Computed values

(001) ordered Hf0.5Ti0.5O2 surface [#13], 7.7-Å-thick slab by revPBE => ionization potential 5.92 eV
(100) WRuN surface [#129], 5.7-Å-thick slab by r2SCAN (remark: doubtful: it includes the strain energy of another functional's geometry) => surface energy per unit area 2.38 J m-2
ordered In0.25Ga0.75Te, free-standing 2D crystal by r2SCAN => in-plane ⟨Y2D⟩ 56.94 N/m, E_mix (reference: InTe and GaTe sheets of the same type) 14.51 meV per atom
NbWReS6 [Cm], sheet, 2 layers by LDA (remark: doubtful) => ionization potential 5.48 eV
ordered In0.5Ga0.5S0.25Se0.75 [#156], neutral point defect Vac_Se (site 1 of 3), biaxially strained by +1% in the (0001) plane (ordered-cell indices), supercell of 32 atoms, chemical potentials of the pure elements by LDA (remark: doubtful: it includes the strain energy of another functional's geometry) => E_form 2.17 eV
(11-20) ordered Hf0.75Ti0.25C surface [#166], 8.0-Å-thick slab by LDA => surface energy per unit area 4.00 J m-2
NbSbO5 [Cc] by PBE0@PBE => calculated max. energy gap near EF 4.517 eV, calculated gap between the highest occupied and lowest unoccupied levels 4.517 eV
(11-20) 2H-SiC surface, H-passivated thin film, t = 9.2 Å by PBEsol => surface energy referenced to the bulk and molecular H2 0.001 J m-2
BiSbI6 [#146] by PBE+D3(BJ) => average electron effective mass 0.49 m0
ordered Mg0.4Zn0.6O [#119] by r2SCAN (remark: doubtful: it includes the strain energy of another functional's geometry) => formation energy per atom -2.15 eV per atom
ordered In0.5Ga0.5P0.75Sb0.25 [#35], neutral point defect Vac_In, 32-site supercell, all Δμ = 0 relative to the elemental phases by optB88-vdW (remark: doubtful: it includes the strain energy of another functional's geometry) => E_form 1.66 eV
SrCa7 [P-6m2] by r2SCAN (remark: doubtful) => DOS near EF (about ±0.4 eV) 1.204 states/eV per atom